a Si vacancy near the interface of nitrided SiO2 on the polar faces of 4H-SiC, 1.3 Å into the 4H-SiC from interface 2, the C face, (000-1), of 4H-SiC against nitrided SiO2, at a site bonded to 2 C + 2 N
functional: HISS
remark: one site in one model; one charge is only metastable; the same calculation in HSE06 missed its lab check
Fermi level above the 4H-SiC VBM at which charge states -3 and -4 have equal formation energy: 4.74 eV